Computed values

- excess Ir atom dissolved in methylated organosilicate (SiCOH), one –CH3 per Si, charge +1, mean over cells: r²SCAN (remark: the glass is a bond-switching model; a saddle is unconfirmed) q<sub>Bader</sub>(Ir) at the migration saddle 0.45 e, M<sub>tot</sub> (migration transition state) 0.0 Bohr magnetons, nearest-neighbour distance of Ir at the migration saddle point 1.67 Å, saddle-point strain energy of the amorphous network during migration 8.14 eV